Calculated properties

Crystal, Space group, Method, Largest atomic moment [μB], Magnetisation [T], Size of the spin polarisation at Fermi level [%], Lead of parallel spins over the best other order [meV per magnetic atom]
tetragonal MnGe2, I4/mcm, DFT-r2SCAN, 2.70, 0.00, 0.00, -18